Simulation summary

We ran rev-vdW-DF2 on Al(CH3CH(CH2)CH3)3 adsorbed on Al-terminated θ-CuAl2(001) precovered with 1.6 hfac per nm² (1.83 nm² cell, hfac: hexafluoroacetylacetonate) (remark: the surface itself rearranges; it may split as it lands) and found that its maximum Al-C bond length within the adsorbate is 2.01 angstrom, its maximum C-C bond length within the adsorbate is 1.54 angstrom and its C–H bond length in the adsorbate is 1.14 angstrom.
When a Zr–H defect pair (Zr_La–Hᵢ) in hexagonal La₂O₃ (charge +1, spin 1/2, about C1 symmetry, nucleus: La with 7 O at 2.33 to 2.87 Å and 1 H at 2.69 Å, 2.69 Å from the atom with the most spin) is calculated with DD-PBE0 on HSE06 geometries (remark: hardly checked against measurements for such a metal; this charge is never the stable one; the isotropic part lacks core polarization), the ¹³⁹La isotropic hyperfine coupling constant is 32.2 MHz and the lanthanum-139 axial hyperfine parameter b (with A∥ = a + 2b) is 7.13 MHz.